Calculated properties

Compound & Symmetry & Theory & Formation energy [eV per atom] \\
\hline
Cl3HfK5Te3 & P21/m & r2SCAN+rVV10 & -1.7 \\
Cl4Li2Mg & R-3 & DFT (r2SCAN) & -2.1 \\
BiI6LiSn & P312 & r2SCAN+rVV10 & -0.7 \\
AgISeSn & P3m1 & DFT (r2SCAN) & -0.3 \\
Ba3NSn & Pm-3m & DFT (r2SCAN) & -0.7 \\
CaCuTeI & P3m1 & HSE06+D3 & -1.1 \\
Ca2O(OH)2 & R-3m & r2SCAN+rVV10 & -2.4 \\
CaPd2Al3 & P6/mmm & r2SCAN+rVV10 & -0.7 \\
I5LaNa2 & C2/m & DFT (r2SCAN) & -1.6 \\
LaMgIn & P-62m & DFT (r2SCAN) & -0.5 \\
MgBe2AlN3 & P63mc & DFT (r2SCAN) & -1.3 \\
CaLa2InH & P4/mmm & DFT (r2SCAN) & -0.4 \\
CrH5Mn4O10 & Cm & r2SCAN+rVV10 & -1.7 \\
HLi4Si2 & Cmmm & DFT (r2SCAN) & -0.3 \\
K2Li2P4Th3 & P-3m1 & r2SCAN+rVV10 & -1.2 \\
O9Si4Tl2 & P63/m & DFT (r2SCAN) & -2.6 \\